one Ag adatom on free-standing monolayer 1H-MoS₂ with a 21.8° pentagon/heptagon tilt grain boundary (Mo-Mo bonded)
functional: r2SCAN+rVV10
remark: not checked against measurements
Eb for penetration through the sheet, from the landing site: 2.76 eV

single Sn atom on suspended single-layer 1T-TiS₂ with one V_S in the top face
functional: rev-vdW-DF2 on r2SCAN+rVV10 geometries
remark: not checked against measurements
activation energy for passing through the sheet from above, starting from the landing site: 3.24 eV
out-of-plane diffusion barrier across the sheet from the bottom side, from the landing site: 3.15 eV

single Pt atom on unsupported pristine monolayer hexagonal BN at 2% equibiaxial tensile strain
functional: r2SCAN+rVV10
remark: not checked against measurements
Eb for penetration through the sheet, from the landing site: 5.66 eV

one Sr atom on a perfect, vacancy-free 1T-TiS₂ ML sheet (freestanding)
functional: r2SCAN+rVV10
remark: not checked against measurements
Eb for penetration through the sheet, from the landing site: 5.24 eV

one Ni atom on free-standing monolayer h-BN with a 21.8° tilt boundary of pentagons and heptagons, with B-B bonds
functional: r2SCAN+rVV10
remark: not checked against measurements
activation energy for passing through the sheet from above, starting from the landing site: 1.44 eV
out-of-plane diffusion barrier across the sheet from the bottom side, from the landing site: 1.03 eV

single Zr atom on suspended graphene with a hexavacancy (one C6 ring missing) whose 6 rim atoms are each saturated with one F
functional: HSE06+rVV10 on r2SCAN+rVV10 geometries
remark: not checked against measurements; a trap on the path costs more to leave
Eb for penetration through the sheet, from the landing site: 0.60 eV

one Ni atom on free-standing monolayer 1H-WS2 with a vacancy of one W and three of its S neighbours (cut from the upper face)
functional: HSE06+rVV10 on r2SCAN+rVV10 geometries
remark: not checked against measurements; assumes that the spin changes freely; leaving the opening costs more
activation energy for passing through the sheet from above, starting from the landing site: 0.04 eV
out-of-plane diffusion barrier across the sheet from the bottom side, from the landing site: 0.15 eV

lone molybdenum atom on a free-standing one-layer 1T-HfSe₂ membrane with two Se vacancies, one in each face and as near each other as possible
functional: RPBE on r2SCAN+rVV10 geometries
remark: not checked against measurements; may not be converged; the empty opening is metastable
Eb for penetration through the sheet, from the landing site: 1.16 eV

one V atom on a free-standing 1H-WSe₂ sheet with an isolated W vacancy
functional: rev-vdW-DF2 on r2SCAN+rVV10 geometries
remark: not checked against measurements; a trap on the path costs more to leave; from below, a trap on the path costs more to leave; leaving the opening costs more; this method shows no barrier at that structure
activation energy for passing through the sheet from above, starting from the landing site: -0.04 eV
out-of-plane diffusion barrier across the sheet from the bottom side, from the landing site: -0.04 eV

Ga single atom + V_Se(top) + V_Se(bottom), same column, in free-standing 1H-WSe₂ monolayer
functional: HSE06+rVV10 on r2SCAN+rVV10 geometries
remark: not checked against measurements
Eb for penetration through the sheet, from the landing site: 2.20 eV

free-standing monolayer 1T-PtSe₂ with one Pt vacancy and one adsorbed In atom
functional: r2SCAN+rVV10
remark: not checked against measurements; may not be converged; a trap on the path costs more to leave; from below, a trap on the path costs more to leave; leaving the opening costs more
activation energy for passing through the sheet from above, starting from the landing site: 0.36 eV
out-of-plane diffusion barrier across the sheet from the bottom side, from the landing site: 1.02 eV

lone copper atom on a free-standing one-layer h-BN membrane with a 21.8° pentagon/heptagon tilt grain boundary of the N-N bonded type
functional: rev-vdW-DF2 on r2SCAN+rVV10 geometries
remark: not checked against measurements
activation energy for passing through the sheet from above, starting from the landing site: 1.86 eV
out-of-plane diffusion barrier across the sheet from the bottom side, from the landing site: 1.97 eV

Zn single atom + V_Se(top) + V_Se(bottom), same column, in free-standing 1H-MoSe₂ monolayer
functional: r2SCAN+rVV10
remark: not checked against measurements; assumes that the spin changes freely
Eb for penetration through the sheet, from the landing site: 2.00 eV

single Re adatom on substrate-free graphene with a Stone-Wales defect
functional: HSE06+rVV10 on r2SCAN+rVV10 geometries
remark: not checked against measurements
Eb for penetration through the sheet, from the landing site: 3.25 eV

single Cr atom on free-standing monolayer 1H-TaS₂ with one S of the top layer substituted by O
functional: r2SCAN+rVV10 on rev-vdW-DF2 geometries
remark: not checked against measurements; noisy, as this method makes the sheet falsely magnetic
activation energy for passing through the sheet from above, starting from the landing site: 3.19 eV
out-of-plane diffusion barrier across the sheet from the bottom side, from the landing site: 3.15 eV

Hf/1H-TaS₂ monolayer with one upper-face S monovacancy (one Hf atom, no substrate)
functional: rev-vdW-DF2
remark: not checked against measurements
activation energy for passing through the sheet from above, starting from the landing site: 2.30 eV
out-of-plane diffusion barrier across the sheet from the bottom side, from the landing site: 2.04 eV

one Cr atom on free-standing graphene with a divacancy whose 4 rim atoms are each terminated by one H
functional: RPBE on r2SCAN+rVV10 geometries
remark: not checked against measurements; assumes that the spin changes freely
Eb for penetration through the sheet, from the landing site: 0.43 eV

single Ti adatom on a free-standing pristine 1H-MoTe₂ monolayer
functional: HSE06+rVV10 on r2SCAN+rVV10 geometries
remark: not checked against measurements; a trap on the path costs more to leave; assumes that the spin changes freely
Eb for penetration through the sheet, from the landing site: 0.86 eV

Y/1H-MoS₂ monolayer with one upper-face S monovacancy (one Y atom, no substrate)
functional: RPBE on r2SCAN+rVV10 geometries
remark: not checked against measurements
activation energy for passing through the sheet from above, starting from the landing site: 7.03 eV
out-of-plane diffusion barrier across the sheet from the bottom side, from the landing site: 4.65 eV

isolated Co atom on suspended defect-free single-layer 2H-WSe₂, strained 2% biaxially in tension
functional: rev-vdW-DF2 on r2SCAN+rVV10 geometries
remark: not checked against measurements; a trap on the path costs more to leave
Eb for penetration through the sheet, from the landing site: 0.55 eV

one In atom on free-standing graphene with a divacancy
functional: rev-vdW-DF2 on r2SCAN+rVV10 geometries
remark: not checked against measurements; a trap on the path costs more to leave; leaving the opening costs more
Eb for penetration through the sheet, from the landing site: 0.90 eV

one Ir atom on free-standing monolayer 1H-WSe2 with two neighbouring empty Se columns
functional: r2SCAN+rVV10
remark: not checked against measurements; the top is a crossing of two electronic states; assumes that the spin changes freely; leaving the opening costs more
Eb for penetration through the sheet, from the landing site: 0.12 eV
Eb for penetration through the sheet, from the most stable site: 0.43 eV

Zn adatom on free-standing h-BN monolayer containing a four-atom nanopore (one N and its three nearest neighbours) with one H attached to each of its 6 rim atoms
functional: HSE06+rVV10 on r2SCAN+rVV10 geometries
remark: not checked against measurements
Eb for penetration through the sheet, from the landing site: 1.73 eV

one B atom on free-standing monolayer h-BN with a single N vacancy, the relaxed defect's two sides differ, and one is called the upper
functional: RPBE-D3(0) on r2SCAN+rVV10 geometries
remark: r2SCAN+rVV10 missed the one such barrier measured; only between two bound sites, not for getting free; leaving the opening costs more; changing places with one of the sheet's atoms may be far easier; partly strain, at r2SCAN+rVV10's lattice constant
barrier to pass through the sheet from where it lands (from above): 0.43 eV
barrier to pass through the sheet from where it lands (from below): 0.43 eV